formula & symmetry & system & theory & remark & result \\
\hline
corundum (Al$_{2}$O$_{3}$) & - & defect pair of Hf incorporated on the Al sublattice and Zr incorporated on the Al sublattice, charge 0, atom: Zr with 6 O at 2.08 to 2.19 Å and 1 Hf at 2.60 Å, part of the defect & r²SCAN & - & QTAIM atomic charge of Zr in the ground state 2.02 e \\
bare ($\bar{1}$11) surface of monoclinic ZrO$_{2}$ & - & surface Zr atom (bonded to 6 O and H; 0.9 Å below the adsorbate-free surface's top heavy atom) beside intact adsorbed SiHCl3, surface coverage 0.75 nm⁻² & r²SCAN on r²SCAN+rVV10 geometries & at best metastable, as a reacted form is lower & atoms-in-molecules (AIM) charge on Zr in the ground state 2.59 e; Bader atomic charge q(Zr) in the core-hole final state, hole charge counted 2.63 e \\
amorphous InGaZnO$_{4}$ with a surface OH density of 6.9 nm⁻² & - & Zr atom (in C4H12N2Zr; bonded to 2 N, and to 3 O of the surface) of the adsorbed product of the step O-H* + O-Zr(NMe2)3* → (O)2Zr(NMe2)2* + HNMe2 (earlier: Zr(NMe2)4 binds at O-H and loses NMe2 as HNMe2), surface coverage 0.86 nm⁻² & r²SCAN on r²SCAN+rVV10 geometries & one small patch, and a learned potential made the glass; the surface is metastable, as it has a lower form; the product may have lower forms & atoms-in-molecules (AIM) charge on Zr in the ground state 2.50 e; Bader atomic charge q(Zr) in the core-hole final state, hole charge counted 2.49 e; gain in QTAIM electron population of the adsorbate due to the core hole (exaggerates the charge transfer) 0.60 \\
cubic Sc2O3 & Ia-3 & Zr on Sc's site next to a vacancy of O, charge +1, on the Sc site with 6 O at 2.08 to 2.16 Å, atom: Zr with 5 O at 2.06 to 2.15 Å, part of the defect & r²SCAN & - & QTAIM atomic charge of Zr in the ground state 1.73 e \\
HfZrO4 & Pc & La on Zr's site next to a vacancy of O, polar orthorhombic phase, Hf and Zr in alternate (001) planes, charge -3, on the O site with 2 Zr at 2.04 to 2.16 Å and 1 Hf at 2.13 Å, atom: Zr with 6 O at 2.11 to 2.35 Å, 2.1 Å from the defect & r²SCAN & the vacancy's electrons may be shared out unevenly & QTAIM atomic charge of Zr in the ground state 1.87 e; change in Zr Bader charge relative to the perfect crystal -0.80 e \\
single Zr atom on S-deficient freestanding monolayer 1H-WS$_{2}$, two neighbouring S atoms removed from the top surface & - & adsorption minimum, atom coming from beneath the sheet & r²SCAN+rVV10 & - & QTAIM charge of Zr 1.36 e; atomic moment of zirconium by Hirshfeld analysis 1.59 μ_B; net magnetic moment (spin) 2 μ_B; shortest Zr-S distance 2.47 Å; shortest Zr-W distance 3.17 Å \\
an extra Zr atom in amorphous ZrB2 & - & relaxed from the largest voids, mean over sites & r²SCAN & a learned potential made the glass & net atomic charge of Zr from Bader analysis, saddle point of the easiest hop 1.11 e; QTAIM atomic volume of Zr at the saddle point of the hop with the smallest migration barrier 14.8 Å^3; atomic magnetic moment of Zr at the saddle of the minimum-barrier hop 0 μ_B; first-neighbor distance of Zr at the saddle of the hop with the lowest activation energy 2.23 Å \\
amorphous Ta$_{2}$O$_{5}$ with a surface OH density of 4.7 nm⁻² & - & Zr atom (in C7H12NOZr; bonded to O, N and 5 C, and to O of the surface) of the adsorbed product of the step O-Zr(C5H5)(NMe2)2* + H2O → O-Zr(C5H5)(NMe2)(OH)* + HNMe2 (earlier: ZrCp(NMe2)3 binds at O-H and loses NMe2 as HNMe2), surface coverage 0.79 nm⁻² & r²SCAN on r²SCAN+rVV10 geometries & one small patch, and a learned potential made the glass; the surface is metastable, as it has a lower form; the product may have lower forms & atoms-in-molecules (AIM) charge on Zr in the ground state 2.40 e; Bader atomic charge q(Zr) in the core-hole final state, hole charge counted 2.34 e; gain in QTAIM electron population of the adsorbate due to the core hole (exaggerates the charge transfer) 0.26 \\
interstitial Zr in amorphous MoN & - & atom relaxed after insertion at the largest voids, unweighted mean over sites & r²SCAN & a learned potential made the glass & net atomic charge of Zr from Bader analysis, saddle point of the easiest hop 2.13 e; QTAIM atomic volume of Zr at the saddle point of the hop with the smallest migration barrier 11.6 Å^3; atomic magnetic moment of Zr at the saddle of the minimum-barrier hop 0 μ_B; first-neighbor distance of Zr at the saddle of the hop with the lowest activation energy 2.09 Å \\
MoC & No. 187 & vacancy-assisted Zr migration, replacing molybdenum, with a molybdenum-site vacancy as its partner & r²SCAN & - & Bader charge of Zr in the lowest-energy configuration 1.87 e; magnetic moment of the zirconium atom in the minimum-energy configuration 0 μ_B; defect relaxation volume in the ground state 3.2 Å^3; nearest zirconium-carbon separation in the lowest-energy state 2.23 Å; nearest zirconium-molybdenum separation in the lowest-energy state 2.83 Å \\
one Zr atom on free-standing monolayer 1H-MoSe2 with O in place of one Se of the upper face & - & where it lands from below & r²SCAN+rVV10 & - & QTAIM charge of Zr 1.17 e; atomic moment of zirconium by Hirshfeld analysis 1.84 μ_B; net magnetic moment (spin) 4 μ_B; shortest Zr-Se distance 2.56 Å; shortest Zr-Mo distance 3.28 Å \\
Zr substituting for Ta in amorphous Ta$_{50}$Si$_{20}$N$_{30}$ & - & arithmetic mean over sites & r²SCAN & a learned potential made the glass & QTAIM charge of Zr 1.55 e; V$_{B}$(Zr) 13.2 Å^3; μ(Zr) 0 μ_B; first-neighbour distance of the Zr atom 2.19 Å \\